Calculated properties

[r2SCAN+rVV10] triclinic NiSc6Br10 [#2]: effective hole mass along a direction 12 degrees from the crystallographic b axis = 1.2 m₀, hole mass 21° off the bc-plane normal = 3.2 m₀, m_h* (5° from c*) = 12 m₀
[r2SCAN+rVV10] KThCl5 [C2/c]: m_h* (∥ b) = 5.5 m₀, m_h at 4° to [100] = 10 m₀, m_h* (4° from c*) = 49 m₀
[r2SCAN+rVV10] C14H16Cl2PtS2 [P-1]: m_h at 3° to [100] = 21 m₀
[r²SCAN] monoclinic K3Na2OsO6 [#12]: m_h* (∥ b) = 1.9 m₀, m_h at 7° to [100] = 4.4 m₀, m_h* (7° from c*) = 32 m₀
[r2SCAN+rVV10] triclinic RuS3Cl8 [#2]: m_h at 9° to [001] = 10 m₀, effective mass of holes at 16° to the ac-plane normal = 44 m₀
[r2SCAN+U] BaLuFe4O7 [P21]: m_h* (∥ b) = 17 m₀, m_h at 12° to [100] = 43 m₀
[r2SCAN+rVV10] monoclinic C14H12BBrN2O2 [#12]: effective mass of holes in the c direction = 1.7 m₀
[r2SCAN+U+rVV10] monoclinic RbAgFeBr5 [#15]: m_h at 3° to [001] = 1.2 m₀, m_h* (∥ b) = 7.0 m₀, hole mass 3° off the bc-plane normal = 12 m₀
[r2SCAN+U] triclinic cobalt pyrophosphate [#2]: hole effective mass along a direction 25° from [11−1] = 5.4 m₀, hole effective mass along a direction 16° from [101] = 7.3 m₀, hole effective mass along a direction 6° from [1−1−1] = 16 m₀
[r2SCAN+rVV10] RbTlCu2Br4 [I222]: m_h* (∥ b) = 2.1 m₀, m_h* along a = 2.3 m₀, effective mass of holes in the c direction = 3.7 m₀
[r2SCAN+rVV10] BaTcO4Br [C2/m]: effective mass of holes in the c direction = 0.74 m₀
[r2SCAN+rVV10] triclinic Tl2ReBr6 [#2]: hole effective mass along a direction 2° from [01−1] = 1.3 m₀, hole mass 13° off the bc-plane normal = 12 m₀, hole effective mass along a direction 13° from [011] = 13 m₀
[r2SCAN+rVV10] trigonal KNaHfCl6 [#163]: ab-plane hole mass = 27 m₀, effective mass of holes in the c direction = 7.4 m₀
[r²SCAN] La3ScO6 [R-3]: ab-plane hole mass = 5.4 m₀, effective mass of holes in the c direction = 6.7 m₀
[r²SCAN] orthorhombic barium gallate [#40]: m_h* along a = 1.8 m₀, m_h* (∥ b) = 3.1 m₀, effective mass of holes in the c direction = 8.9 m₀
[r2SCAN+rVV10] monoclinic Cs2Li2SnCl6 [#12]: m_h at 4° to [001] = 1.2 m₀, m_h* (∥ b) = 1.6 m₀, hole mass 4° off the bc-plane normal = 12 m₀
[r2SCAN+rVV10] monoclinic C14H18N4O4 [#14]: m_h* (∥ b) = 4.3 m₀, m_h at 2° to [100] = 12 m₀
[r2SCAN+rVV10] orthorhombic CsBBr4 [#63]: m_h* along a = 4.1 m₀, m_h* (∥ b) = 5.6 m₀, effective mass of holes in the c direction = 26 m₀
[r2SCAN+rVV10] monoclinic Ca2AcPaP4 [#10]: hole effective mass along a direction 13° from [101] = 0.26 m₀, m_h* (∥ b) = 1.0 m₀, hole effective mass along a direction 15° from [10−1] = 1.3 m₀
[r2SCAN+rVV10] orthorhombic La2OTe2 [#72]: effective mass of holes in the c direction = 0.23 m₀, m_h* along a = 1.1 m₀, m_h* (∥ b) = 1.3 m₀
[r²SCAN] trigonal TlMnIO6 [#149]: ab-plane hole mass = 1.5 m₀, effective mass of holes in the c direction = 0.34 m₀
[r2SCAN+U+rVV10] orthorhombic Rb3FeBr5 [#72]: m_h* (∥ b) = 30 m₀, effective mass of holes in the c direction = 47 m₀
[r2SCAN+rVV10] monoclinic C6H14F2MoN2O4 [#15]: hole mass 2° off the bc-plane normal = 6.3 m₀, m_h* (∥ b) = 11 m₀, m_h at 2° to [001] = 30 m₀
[r2SCAN+rVV10] monoclinic KGeF3 [#11]: m_h* (∥ b) = 1.2 m₀, m_h* along a = 2.7 m₀, out-of-plane hole effective mass (⊥ ab) = 43 m₀